First-principles data

Co3Cu3Al2 in Amm2 | DFT-PBEsol | E_f: -0.18 eV atom⁻¹
barium yttrium lithium telluride (BaYLiTe3) in P21/m | hybrid DFT (HSE06) | average volume per atom: 33.7 Å³ per atom
SrCu3O4 in Pm-3n | DFT (r2SCAN) | R(589 nm): 20.50 % | optical constant n at 589 nm: 1.646 | extinction coefficient k at 589 nm: 1.132 | optical constant n at 193 nm: 1.325 | extinction coefficient k at 193 nm: 0.912
magnesium nickel oxide (MgNi2O3) in Immm | PBEsol+DMFT (remark: not the ground state) | largest persistent d-electron local moment in the paramagnet: 1.885 Bohr magnetons | largest unscreened (instantaneous) d-shell local moment: 1.914 Bohr magnetons
PdMn intermetallic in P4/mmm | DFT (r2SCAN) | v_t (polycrystal): 2.593 km s⁻¹ | elastic-constant Debye temperature T_D: 350.7 K
Cu9AuSn2 intermetallic in P4/mmm | DFT (r2SCAN) | B_0: 136 GPa
gold bismuth selenide (Au3BiSe4) in I-42m | DFT-PBEsol | E_f: 0.04 eV atom⁻¹
Hf4C3N in Cmmm | rMS-RPBEl | mean density of states in a window of roughly ±0.2 eV centred on E_F: 0.159 states/eV per atom
ordered Hg0.25Zn0.75S in P3m1, under biaxial strain of -1% in the (0001) plane | DFT (r2SCAN) (remark: without LO-TO splitting) | highest phonon wavenumber at q = 0 (without LO–TO splitting): 344 cm^-1
As4GeS8 in F-43m | DFT-PBEsol | wavenumber of the lowest-lying optical phonon at the Brillouin zone centre (negative if imaginary): 66.89 cm^-1 | onset energy of strong light absorption (abs. coeff. 10/μm): 1.597 eV | R(589 nm): 40.38 % | optical constant n at 589 nm: 4.346 | extinction coefficient k at 589 nm: 0.762 | optical constant n at 193 nm: 1.238
PbBr4 in C2/c, at 8 GPa | HSE06+D3 | a-axis length: 11.59 Å | b-axis length: 5.075 Å | c: 10.04 Å | calculated density: 6.601 g/cm3 | mean nearest-neighbor separation: 2.508 Å | average distance from the Pb site to its 4 nearest neighbors: 2.508 Å
Pb3SeTe2 in P-3m1 | DFT (r2SCAN) | average volume per atom: 33.0 Å³ per atom
titanium platinum germanide (TiPtGe) in P4/nmm | DFT-PBEsol (remark: without LO-TO splitting) | highest phonon wavenumber at q = 0 (without LO–TO splitting): 307 cm^-1
manganese germanide (Mn12Ge5) in R32 | PET-OMat-S (machine-learned potential) | E_f: -0.09 eV atom⁻¹
zirconium tantalum chromium carbide (ZrTaCr2C4) in R-3m | PET-OMat-S (machine-learned potential) | stiffness matrix element C44: 150.6 GPa | ν (Hill average): 0.236 | longitudinal wave speed c_L in a polycrystal: 6.748 km s⁻¹ | v_t (polycrystal): 3.967 km s⁻¹ | elastic-constant Debye temperature T_D: 598.8 K
Fr2ZnCdAs2 in P-6m2, +1.5% biaxial strain in the (0001) plane, other dimensions held | HSEsol+SOC (remark: doubtful: the gap is so narrow that the bands may be crossed or inverted) | calculated lowest direct bandgap: 0.020 eV